DFT results

amorphous SiO2 dried to 1.4 free OH per nm², with strained Si atoms exposed, Mo(CO)6 adsorbed, 1.45 nm² cell
functional: ωB97M-V//r²SCAN+rVV10
remark: not checked against measurements; one patch of a glass that a learned potential made; the slab has a lower form
adsorption energy for molecular (undissociated) adsorption, negative if favourable: -0.71 eV

cubic Y2O3 [Ia-3], Zr on Y's site, in its lowest form at each charge
functional: DD-r²SCAN
remark: its two charges lie on unlike sites or axes; not checked against measurements
(-/0) charge transition level above the VBM: 6.23 eV
pressure coefficient of the (0/-1) charge transition level with respect to the valence band edge: 28 meV/GPa
pressure dependence of the (0/-1) level depth below EC, d(EC − ET)/dP: 1 meV/GPa